First-principles data

compound; space group; functional; result; experimental value
Li2B4O7; C2; DFT (r2SCAN); "D_calc 2.24 g/cm³; signed distance to the hull of all other phases (positive above) 68 meV per atom; E_coh per atom 6.20 eV atom⁻¹"; Li2B4O7 (I41cd): density = 2.42 g/cm³
trigonal NaCrVF6; No. 149; r2SCAN+U; D_calc 3.73 g/cm³; -
monoclinic LuPaRh2; No. 14; DFT (r2SCAN); "D_calc 12.51 g/cm³; E_coh per atom 6.32 eV atom⁻¹; DOS at E_F 0.744 per eV per atom"; -
trigonal CaMgZnAs2; No. 164; DFT (r2SCAN); "D_calc 4.23 g/cm³; signed distance to the hull of all other phases (positive above) -2 meV per atom; E_coh per atom 3.17 eV atom⁻¹"; -
monoclinic Na4TlI3Br2; No. 12; r2SCAN+rVV10; "D_calc 4.29 g/cm³; signed distance to the hull of all other phases (positive above) 45 meV per atom; E_coh per atom 2.83 eV atom⁻¹"; -
CuFeO(PO4); C2/c; DFT-PBEsol; D_calc 4.37 g/cm³; -
tetragonal Ca2Zr2Co3Si3; No. 129; DFT (r2SCAN); "D_calc 4.59 g/cm³; signed distance to the hull of all other phases (positive above) 62 meV per atom; E_coh per atom 4.97 eV atom⁻¹; DOS at E_F 0.70 per eV per atom"; -
orthorhombic Ag5SbS4Cl2; No. 38; r2SCAN+rVV10; "D_calc 5.29 g/cm³; signed distance to the hull of all other phases (positive above) 22 meV per atom; E_coh per atom 3.13 eV atom⁻¹"; -